LiNi2Cl6 (Fdd2); GGA-PBE; net magnetization 0.00 μ_B/atom